BaCaZr2O6 (space group Amm2) by PBEsol => total energy with respect to the P4/mmm structure (form 1) -25.18 meV/atom
L12 Cu₃Pd (space group Pm3̄m, cubic), started as P4/mmm (form 2) by PBEsol (remark: doubtful: it includes the strain energy of another functional's geometry) => total energy with respect to the P4/mmm structure (form 1) 3.22 meV/atom